hydroxylated m-HfO2(-111) with terminal and bridging OH coverages of 2.3 and 2.3 nm⁻², surface Hf atom (bonded to 6 O, and to Cl of the adsorbate; 1.6 Å below the adsorbate-free surface's top heavy atom) beside intact adsorbed HfCp2Cl2, coverage = 0.76/nm2 by r²SCAN on r²SCAN+rVV10 geometries -> Bader effective charge of hafnium in the ground state 2.65 e, atoms-in-molecules (AIM) charge on Hf with the core vacancy present and its charge counted 2.78 e
fluorinated m-ZrO2(-111), F areal density 18.0 × 10¹⁴ cm⁻², ligand transfer F* + NbCl5 → Cl* + NbFCl4, which hands Cl to a top Zr atom (originally bonded to 5 F and 3 O), lateral cell area of 1.33 nm² by transition-state theory on r²SCAN+rVV10 (remark: this method missed its lab check on barriers; a higher saddle may lie on the way; the products lie above the transition state; the starting site has a lower form; the surface is metastable, as it has a lower form) -> log10 r (r in s⁻¹ per free site) from the gas phase at 1 Torr, 150 °C 2.2, log10 r (r in s⁻¹ per free site) from the gas phase at 1 Torr, 250 °C 1.7, log10 r (r in s⁻¹ per free site) from the gas phase at 1 Torr, 350 °C 1.4, log10 k (k in s⁻¹) at 150 °C, starting from the adsorbed state 5.8, log10 k (k in s⁻¹) at 250 °C, starting from the adsorbed state 7.0, log10 k (k in s⁻¹) at 350 °C, starting from the adsorbed state 7.8
β-Si3N4(0001) with 6.0 NH2 and 6.0 NH per nm², reaction Al-N-H* + AlCl3 → Al-N-AlCl2* + HCl (next cycle's ligand exchange; following N-H* + AlMe3 → N-AlMe2* + CH4 and then N-AlMe2* + NH3 → N-AlMe(NH2)* + CH4 and then N-AlMe(NH2)* + NH3 → N-Al(NH2)2* + CH4; the grafted Al is bonded to one N and two NH2 of the surface), 1.50 nm² cell by HSE06-D3(BJ)//r²SCAN+rVV10 (remark: not checked against measurements) -> E(pre-reaction complex) − E(surface) − E(gas-phase reactant) -2.89 eV, energy of reaction ΔEr (reactants and products both separated) -1.14 eV, reaction energy from isolated reactants to adsorbed products (before desorption) -2.05 eV, energy required to desorb the gaseous product 0.91 eV
interstitial O in amorphous In-Ga-Zn oxide (In:Ga:Zn = 4:2:3), mean over sites by HISS (remark: a learned potential made the glass; not checked against measurements; it may sooner change its charge at most sites; a lower hop is often missed) -> lowest single-hop barrier (charge 0, the O-O bond passes to another pair of O) 1.70 eV
boron arsenide [F-43m, No. 216], O substituting for As at the B core of a 30° Shockley partial, Burgers vector 1/6⟨112⟩, line along ⟨110⟩, glide plane (111), core structure: glide set, with its core atoms paired along the line, one defect per 13.5 Å of line by r²SCAN (remark: this method missed its lab check in Si) -> Eb to the dislocation (Eb > 0 attractive), EF − E_VBM = 0.11 eV 1.71 eV, Eb to the dislocation (Eb > 0 attractive), EF − E_VBM = 0.7 eV 1.50 eV
vapor-phase ligand metathesis of SiHCl(CH3)2 with Al(CH3)3 giving SiH(CH3)3 and Al(CH3)2Cl by PBE0-D3(BJ)//ωB97X-D3(BJ) (remark: not checked against measurements) -> 298 K reaction enthalpy -66.3 kJ/mol
the aqueous cleavage of the Si-N bond of Si(OH)3-NHSiH3 (a cluster model of silicon nitride) by HF, 6 further explicit waters, etchant at 1 mol/L, associative path by LC-ωPBE-D3(BJ)/SMD//B3LYP-D4 (remark: this method missed its lab check; the change with temperature is unreliable; ωB97M-V's Si-N barriers are far below those from measured etch rates) -> decadic logarithm of the Eyring–Polanyi rate per bond in s⁻¹ at 80 °C with etchant at 1 mol dm⁻³ 3.3
CH2CHC adsorbed on the Ir (100) facet by rev-vdW-DF2 -> q_ads (Bader) -0.32 e, Δφ on adsorption at 1.19 nm² per adsorbate -0.51 eV, highest-frequency harmonic mode of the adsorbate 3108 cm⁻¹
amorphous InGaZnO4 with 6.9 OH per nm², band of the twist of CH2 bonded to C and N (mixed with the rock of CH3 bonded to C; the lower in wavenumber of 2 such; one mode per cell) at the reacting site before the step O-SiH2(NEt2)* + H2O → O-SiH2(OH)* + HNEt2 (earlier: SiH2(NEt2)2 binds at O-H and loses NEt2 as HNEt2), 1.2 nm² cell by r²SCAN+rVV10 (remark: not checked against measurements; one small patch, and a learned potential made the glass) -> infrared band strength per cell for out-of-plane polarisation 2.9 km/mol
palladium silicide [P-62m, No. 189], vacancy-mediated migration of zinc, Pd-site substitutional–vacancy pair, vacancy also on the Pd site by optB86b-vdW on r²SCAN geometries (remark: not checked against measurements) -> solute–vacancy binding energy (positive = attractive) 0.12 eV
bare Si(100), with buckled dimers (p(2×2)), C atom (bonded to H and 2 C; one of 3 alike) of intact adsorbed phenol, coverage 0.85 per nm² by r²SCAN on r²SCAN+rVV10 geometries -> Bader effective charge of carbon in the ground state -0.15 e, atoms-in-molecules (AIM) charge on C with the core vacancy present and its charge counted -1.23 e, core-hole-induced increase in the adsorbate's Bader electron count (overestimates CT) 0.33, initial-state C 1s CLS range over like atoms (max − min) 0.30 eV
Sc at the Σ19 (116)[1-10] symmetric tilt grain boundary in bcc Mo, interstitial, 1.63 solute atoms per nm² by r²SCAN + Landauer transport (remark: this method missed its lab check on pure metals' clean boundaries; may not be converged) -> ΔγGB (specific resistance change from the clean GB) 0.052 fΩ m², resistance–area product (RA) 0.903 fΩ m², mean electron reflection probability 52.7 %, specific Landauer conductance (per unit area) 0.5835 ×10¹⁵ S/m²
MoN [Pnma], Pt migration by the vacancy mechanism, on Mo's site, paired with a vacancy of Mo, axes b < c < a by r²SCAN (remark: this method missed its lab check; the perfect host can distort, which makes this less sure; a structure wasn't relaxed in its final electronic state) -> extrinsic diffusion activation energy (fixed vacancy concentration) 1.96 eV
amorphous Si2N2O with 1.7 NH2, 3.4 OH and 3.4 NH per nm², band of the Si-N stretch of NH2 bonded to Si (2 modes per cell), 1.2 nm² cell by r²SCAN+rVV10 (remark: not checked against measurements; one small patch, and a learned potential made the glass) -> infrared band strength per cell for out-of-plane polarisation 48 km/mol
Ge(100)-p(2×2) (clean, buckled dimers), surface Ge atom (bonded to 3 Ge, and to O of the adsorbate; 0.7 Å below the adsorbate-free surface's top heavy atom) beside intact adsorbed AlMe2(OiPr), coverage = 0.78/nm2 by r²SCAN+rVV10 -> smallest bonded Ge–Ge distance 2.46 Å, upper end of the Ge–Ge bond-length range 2.53 Å, Ge–O bond length to the adsorbate 1.93 Å
Ti2AlC [P63/mmc], interstitial N, most stable site, N next to 3 Al and 2 Ti, N taken from NH3 with release of H2 by RPBE on rescaled r²SCAN geometries (remark: not checked against measurements) -> solution energy without ZPE correction 0.01 eV, solution energy including r2SCAN zero-point energy -0.39 eV
InF3(01-12), ligand transfer F* + SiCl4 → Cl* + SiFCl3, which hands Cl to a top In atom (originally bonded to 6 F; already with 1 Cl in place of as many F), 1.17 nm² cell by RPBE//r²SCAN+rVV10 (remark: r2SCAN+rVV10 missed its lab check on barriers; a lower path may exist; other bonds change too; the product has a lower form) -> effective activation energy Ea,eff (largest uphill climb from any state to a later one, desorption included) 1.41 eV
a-SiO2 (free OH areal density 1.4 nm⁻²), one impact of a neutral 5 eV Cl atom, incident along the normal, aimed at a point 0.1 Å from the highest Si atom, on a line that passes 1.28 Å from O at the top and 1.96 Å from H 0.1 Å above the top, slab at 0 K, depths below the host's highest atom, negative above it by r²SCAN molecular dynamics (remark: the total energy wasn't well conserved; one trajectory, not a mean; a learned potential made the glass) -> projectile kinetic energy at 118.3 fs 0.39 eV, projectile kinetic energy at 158.6 fs 0.20 eV, projectile kinetic energy at 239.6 fs 0.34 eV, projectile kinetic energy at 280.1 fs 0.37 eV, projectile kinetic energy at 320.6 fs 0.30 eV, projectile kinetic energy at 401.6 fs 0.19 eV
GaN(10-10), with one F on each top Ga and one H on each top N, band of the antisymmetric Ga-N stretch of NH bonded to three Ga (11 modes per cell), 1.0 nm² cell by r²SCAN+rVV10 (remark: less sure, as it couples to atoms that were held) -> intensity-weighted average harmonic wavenumber 598 cm⁻¹, vibrational wavenumber in the harmonic approximation with hydrogen exchanged for deuterium 552 cm⁻¹
hydroxylated β-Ga2O3(010) with 5.8 terminal and 5.8 bridging OH/nm², reaction OH* + MeOH → OMe* + H2O (surface group's replacement), 1.37 nm² slab cell by transition-state theory on ωB97M-V//r²SCAN+rVV10 (remark: not checked against measurements; the barrier may be largely the molecule's release from another site; the products lie above the transition state) -> log10 k (s⁻¹) for barrier crossing from the adsorbed state, 400 °C 7.4
cubic In2O3 (space group Ia-3) in which Mo replaces 3.12% of the In atoms (9.5×10²⁰ cm⁻³), neutral dopants periodically arranged on sites of symmetry -3 with 6-fold oxygen coordination, undoped lattice constants from r2SCAN, SOC omitted by LAK on r²SCAN geometries (remark: not checked against measurements; another form is close in energy, and other methods may prefer it; dopant states pin the Fermi level, so the carrier count is an estimate) -> CB velocity ratio (doped/undoped, corrected for zone folding, at the EF expected for 1 e⁻ per dopant) 0.98, spectral weight retained by the unfolded CB at the energy that one electron per dopant would fill it to 96 %, Mo character of the conduction band at the Fermi level corresponding to one electron per dopant 1.6 %, host CB weight on the substitution site before doping (at EF for one electron per dopant) 1.8 %
fluorinated m-HfO2(-111), F areal density 18.3 × 10¹⁴ cm⁻², reaction Hf(acac)2* + 2 F* → Hf vacancy + HfF2(acac)2(g) at a top Hf atom (originally bonded to 6 F; already out on the surface, 6.3 Å from its lattice site), 1.31 nm² cell of a rebuilt version of the surface by HSE06-D3(BJ)//r²SCAN+rVV10 (remark: not checked against measurements; the surface has many rebuilt forms, and lower ones may exist; the surface is metastable, as it has a lower form) -> desorption energy (E_des) of the etch product 3.80 eV
wurtzite aluminum nitride [P6_3mc, No. 186], (Li(Al)–Ga(Al)) defect complex, charge +1, spin 3/2, about Cs symmetry, nucleus: Ga with 4 N at 1.92 to 1.96 Å, part of the defect, 3.8 Å from the atom with the most spin by r²SCAN on HSE06 geometries (remark: the isotropic part lacks core polarization; in a test radical the isotropic part was over 25% off the all-electron value) -> isotropic hyperfine parameter a(⁶⁹Ga) -34.0 MHz, ⁶⁹Ga anisotropic hyperfine parameter b (A∥ = a + 2b) 1.33 MHz
gaseous Pt(PMe3), name: (trimethylphosphine)platinum by binary-encounter-Bethe (BEB) theory on G0W0 levels//ωB97X-D3(BJ) (remark: not checked against measurements) -> peak value of the total electron ionisation cross-section Q_ion 24.0 Å², E(σ_max) for electron-impact ionization 65 eV